Calculated properties

[HSE06] trigonal InBSb2 (11-20) in P3m1, no. 156, 8.1 Å thick (remark: doubtful: this k-mesh is coarse for a metal): conduction band minimum below the vacuum level = 4.1 eV